Calculated properties

We ran PBE0-D3(BJ)//ωB97X-D3(BJ) on GaCl₂(OH₂) → GaCl₂ + H₂O (gas phase) (remark: not checked against measurements) and found that its bond dissociation energy at 0 K is 0.58 eV. We ran r2SCAN on HSE06 geometries on the point defect C(N) in BN (space group F4̄3m, cubic) (charge 0, spin 1/2, about C3v symmetry, nucleus: N with 4 B at 1.56 to 1.59 Å, 2.5 Å from the atom with the most spin, mean of 3 alike) (remark: in a test radical the isotropic part was over 25% off the all-electron value) and found that its isotropic ¹⁴N hyperfine coupling a is 7.59 MHz and its axial ¹⁴N hyperfine coupling b (A∥ = a + 2b) is 3.33 MHz.